First-principles data

trigonal ordered WSe0.5Te1.5 (P3m1) / HSE06@PBE / calculated Eg 1.03 eV
orthorhombic lead zirconate titanate 50/50 (Pmm2), uniaxially strained by -0.75% along [100] / PBEsol (remark: doubtful) / reciprocal of the direction-averaged inverse hole effective mass 0.520 m0